In4GeS3 in I4/mmm / PET-OMat-S (machine-learned potential) / V/N 22.8 A^3/atom
orthorhombic InS in Pnnm, (010) in-plane biaxial strain of -4.5%, no out-of-plane cell relaxation / DFT (r2SCAN) / minimum optical phonon frequency ω_min at the Γ point (imaginary modes negative) 41.12 1/cm / average electronic part of the relative permittivity 8.712 / direction-averaged n(0) 2.952
tetragonal Ir2LaNbTa in I-4m2 / hybrid DFT (HSE06) / C33 203.6 GPa / C44 52.40 GPa / Poisson's ratio (Voigt–Reuss–Hill average) 0.334 / longitudinal wave speed c_L in a polycrystal 4.396 km/s / aggregate shear-wave velocity V_S 2.193 km/s / θ_D from the mean sound velocity 265.3 K
monoclinic Al2Cs2P2S in C2/m, -2% biaxial strain parallel to (001) / PET-OMat-S (machine-learned potential) / V/N 28.0 A^3/atom
monoclinic Ga3P3S3Tl2 in Pm, cell parameters taken from Tl2In3P3S3 / optB88-vdW / calculated electronic band gap 0.00 eV
trigonal I3K2Rb in P-3m1 / vdW-DF / electron band mass 0.34 m_0
Cd2ZnO3 in Cc / DFT-PBEsol / bulk modulus K 117 GPa
orthorhombic InO4ScSr in Cmc21 / DFT-PBEsol / electron band mass 0.42 m_0